rhombohedral ordered CsCl0.5I0.5 (space group R-3m) / PBEsol / lowest Γ-point phonon frequency excluding acoustic modes (imaginary reported as negative): 47.32 cm-1
anatase (TiO2), ε_biax = -3% in the (001) plane / r2SCAN / strain energy Es: 18.92 meV per atom / average in-plane stress (tensile positive): -8.676 GPa
tetragonal ordered Sc0.5In0.5N (space group P4/mmm) / PET-MAD-S 1.6 (machine-learned potential) / VRH shear modulus G: 125.2 GPa / E_Hill: 309.6 GPa / C11: 391.3 GPa / C12: 75.21 GPa / C13: 125.2 GPa / C33: 324.6 GPa
cubic Hf4Co7Ge6 (space group Im-3m), ε_biax = +1.2% in the (110) plane / PET-OMat-S (machine-learned potential) / volume per atom: 14.4 A^3/atom
cubic perovskite KCdF3 / PBEsol / electron effective mass m*: 0.45 m0
Cd3SeTe2 (space group I-4m2) / PBEsol / E_form: -0.43 eV per atom
trigonal LaIn2N3 (space group P-3m1) / PBEsol / electron effective mass m*: 0.14 m0
cubic SrZrO3 (space group Pm-3m) / r2SCAN (remark: without LO-TO splitting) / highest phonon wavenumber at q = 0 (without LO–TO splitting): 565 cm-1
hexagonal TiReS4 (space group P-6m2), at 2 GPa / PBE+D3(BJ) / density of states within about 0.2 eV of the Fermi energy: 0.694 states/eV per atom / degree of spin polarisation around EF: 30.96 % / maximum local spin moment: 0.202 μB
monoclinic Cu2NBr (space group C2) / PBEsol / volume per atom: 16.9 A^3/atom
trigonal ordered MnS0.5Se0.5 (space group P3m1) / PW91 (remark: not the ground state) / E_form: -0.40 eV per atom
rhombohedral RhCo (space group R-3m) / PET-OMat-S (machine-learned potential) / energy difference ΔE with respect to the Pm phase: 5.15 meV per atom